Calculated properties

[ωB97M-V//ωB97X-D3(BJ)] the gas-phase dissociation SnPhCl3⁻ → SnPhCl2⁻ + Cl (remark: not checked against measurements): dissociation energy D_0 = 2.32 eV
[ωB97M-V//ωB97X-D3(BJ)] the gas-phase dissociation MoH5⁻ → MoH4⁻ + H (remark: not checked against measurements): dissociation energy D_0 = 2.40 eV
[ωB97M-V//ωB97X-D3(BJ)] bond cleavage in isolated InCl2(OCH2CF3)⁻ giving InCl2⁻ + OCH2CF3 (remark: not checked against measurements): dissociation energy D_0 = 2.19 eV
[ωB97M-V//ωB97X-D3(BJ)] reaction SnF(NH2)⁺(g) → Sn(NH2)⁺(g) + F(g) (remark: not checked against measurements): dissociation energy D_0 = 2.75 eV
[ωB97M-V//ωB97X-D3(BJ)] the gas-phase dissociation 1,2,4,5-C6H2F4⁻ → C6H2F3 (SMILES Fc1[c]cc(F)c(F)c1) + F⁻, parent molecule: 1,2,4,5-tetrafluorobenzene (remark: not checked against measurements; the ion is at best metastable): dissociation energy D_0 = 1.87 eV
[ωB97M-V//ωB97X-D3(BJ)] the gas-phase dissociation BF3(py)⁺ (in loosely held pieces) → BF2(py)⁺ + F, py: pyridine (remark: not checked against measurements): dissociation energy D_0 = 1.72 eV
[ωB97M-V//ωB97X-D3(BJ)] gas-phase reaction SBr2⁻ → SBr⁻ + Br (remark: not checked against measurements): dissociation energy D_0 = 1.63 eV
[ωB97M-V//ωB97X-D3(BJ)] the gas-phase dissociation SiHI2⁺ → SiI2 + H⁺ (remark: not checked against measurements): dissociation energy D_0 = 8.12 eV
[ωB97M-V//ωB97X-D3(BJ)] gas-phase reaction GeH2(OH)2⁻ → GeH(OH)2⁻ + H (remark: not checked against measurements; the ion is at best metastable): dissociation energy D_0 = 0.91 eV
[ωB97M-V//ωB97X-D3(BJ)] gas-phase dissociation Mo(dmae)⁻ (rearranged) → Mo⁻ + dmae, dmae: 2-dimethylaminoethoxo (remark: not checked against measurements; a ground state's spin is unsure): dissociation energy D_0 = 3.18 eV
[ωB97M-V//ωB97X-D3(BJ)] gas-phase reaction CBr3I⁻ → CBr3⁻ + I (remark: not checked against measurements): dissociation energy D_0 = 1.13 eV
[ωB97M-V//ωB97X-D3(BJ)] gas-phase dissociation PCl2(OiPr)⁺ → PCl(OiPr) + Cl⁺ (remark: not checked against measurements): dissociation energy D_0 = 7.51 eV